Computed values

| crystal | symmetry | case | functional | remark | result |
|---|---|---|---|---|---|
| ordered Sr₀.₇₅Ca₀.₂₅Al₂ | P3m1 | V_Sr× center (next to 12 Al and 4 Sr), relative to the pure elements, supercell of 36 atoms | BEEF-vdW | doubtful: it includes the strain energy of another functional's geometry | formation energy 1.78 eV |
| NaBa₃Ta₂O₉ | P-3m1 | Na_Ba× center (site 1 of 2), supercell size: 30 atoms | rMS-RPBEl | - | electronic density of states near the Fermi level (within about 0.4 eV) 0.685 states/eV per atom |